Simulation summary

α-Al2O3 (0001), clean surface, reaction Al* + 3 HCl(g) + 2 PMe3(g) → Al vacancy holding 3 H + AlCl3(PMe3)2(g) at a top Al atom (originally bonded to 3 O), surface area of 1.37 nm² per cell by RPBE//r²SCAN+rVV10 (remark: not checked against measurements) => overall reaction energy per atom removed -2.77 eV
fluorinated wurtzite ZnO(10-10), with 11.9 F per nm², reaction Zn* + 2 F* + HBr(g) → Zn vacancy + ZnFBr(g) + HF(g) at a top Zn atom (originally bonded to 4 F and 1 O), 1.34 nm² cell by RPBE//r²SCAN+rVV10 (remark: r2SCAN+rVV10 missed its lab check on which materials etch; the surface is metastable, as it has a lower form) => overall reaction energy per atom removed 0.61 eV
SnF4(001) slab, reaction Sn* + 4 F* + CH3OH(g) → Sn vacancy + SnF3(OCH3)(g) + HF(g) at a top Sn atom (originally bonded to 6 F), surface area of 1.65 nm² per cell by r²SCAN+rVV10 (remark: this method missed its lab check on which materials etch) => overall reaction energy per atom removed 4.78 eV
amorphous AlOF, reaction Al* + 3 F* + H(Me2amd)(g) → Al vacancy + AlF2(Me2amd)(g) + HF(g) (Me2amd = N,N'-dimethylacetamidinate) at a top Al atom (originally bonded to 4 F and 2 O), after surface restructuring, in a cell of 1.39 nm² by rev-vdW-DF2//r²SCAN+rVV10 (remark: r2SCAN+rVV10 missed its lab check on which materials etch; one site of one small amorphous model) => overall reaction energy per atom removed 4.31 eV
bulk CuI (F-43m), etch reaction CuI(s) + HNMe2(g) → Cu(NMe2)(g) + HI(g) by HSE06-D3(BJ)//r²SCAN+rVV10 (remark: only r2SCAN+rVV10 has a lab check's verdict) => overall reaction energy per atom removed 4.92 eV
MgCl2(10-14) slab, reaction Mg* + 2 Cl* + PMe3(g) → Mg vacancy + MgCl2(PMe3)(g) at a top Mg atom (originally bonded to 5 Cl), surface area of 1.56 nm² per cell by r²SCAN+rVV10 (remark: not checked against measurements) => overall reaction energy per atom removed 2.19 eV
InF3(01-12) slab, reaction In* + 3 F* + 3 HCl(g) → In vacancy + InCl3(g) + 3 HF(g) at a top In atom (originally bonded to 6 F), surface area of 1.17 nm² per cell by ωB97M-V//r²SCAN+rVV10 (remark: r2SCAN+rVV10 missed its lab check on which materials etch) => overall reaction energy per atom removed 2.97 eV
bulk HfF4 (C2/c), etch reaction HfF4(s) + 4 C2H6(g) → Hf(C2H5)4(g) + 4 HF(g) by ωB97M-V//r²SCAN+rVV10 (remark: only r2SCAN+rVV10 has a lab check's verdict) => overall reaction energy per atom removed 12.72 eV
amorphous HfOF2, reaction Hf* + 4 F* + 2 Hhfac(g) → Hf vacancy + HfF2(hfac)2(g) + 2 HF(g) at a top Hf atom (originally bonded to 6 F), 1.39 nm² cell by RPBE//r²SCAN+rVV10 (remark: r2SCAN+rVV10 missed its lab check on which materials etch; one site of one small amorphous model) => overall reaction energy per atom removed 1.09 eV
GaF3(01-12) at its fivefold site, reaction Ga* + 3 F* + SiCl4(g) → Ga vacancy + GaF2Cl(g) + SiFCl3(g) at a top Ga atom (originally bonded to 5 F), surface area of 2.01 nm² per cell by RPBE//r²SCAN+rVV10 (remark: r2SCAN+rVV10 missed its lab check on which materials etch) => overall reaction energy per atom removed 1.42 eV
bulk ZnF2 (P42/mnm), etch reaction ZnF2(s) + 2 H(Me2amd)(g) → Zn(Me2amd)2(g) + 2 HF(g) (Me2amd = N,N'-dimethylacetamidinate) by RPBE//r²SCAN+rVV10 (remark: only r2SCAN+rVV10 has a lab check's verdict) => overall reaction energy per atom removed 1.60 eV
amorphous HfF4, reaction Hf* + 4 F* + 2 SiCl4(g) → Hf vacancy + HfF2Cl2(g) + 2 SiFCl3(g) at a top Hf atom (originally bonded to 6 F), surface area of 1.39 nm² per cell by r²SCAN+rVV10 (remark: this method missed its lab check on which materials etch; one site of one small amorphous model) => overall reaction energy per atom removed 2.28 eV